When wurtzite GaN with Zn on 25% of the cation sites and Mo on 8.33% of the cation sites (stress-free, one quasi-random Ga32Zn12Mo4N48 cell) is calculated with HSE06 on r2SCAN+rVV10 geometries (remark: this method missed its lab check; an electronic state is unsure; a structure has almost no gap, so the k-mesh may be too coarse), the calculated band gap (counting any defect levels) is 0.68 eV.